Calculated properties

compound & symmetry & system & theory & result & observed \\
\hline
Zn3InAlS6 & R3m & on the lattice of Zn3GaAlS6 & HSE06+D3(BJ) & computed band gap 1.17 eV & - \\
n = 2 Ruddlesden–Popper Sr$_3$Ti$_2$O$_7$ & - & shear strain of +2.25% between the [100] and [001] directions & RS-DDH & computed band gap 3.82 eV & unstrained Sr3Ti2O7 (layered perovskite, I4/mmm): band gap 3.2 eV \\
cubic Hf1 Ni1 Ru1 Sc1 & #216 & - & DFT (PBEsol) & formation energy -0.56 eV per atom & - \\
orthorhombic Ir1 Rh1 W2 & #65 & - & PET-OMAD-S (machine-learned potential) & shear modulus (Hill average) 161.2 GPa; Young's modulus (Hill average) 410.7 GPa; Poisson's ratio (Hill average) 0.274; longitudinal speed of sound in a polycrystal 5.241 km/s; transverse speed of sound in a polycrystal 2.925 km/s; elastic Debye temperature 396.7 K & - \\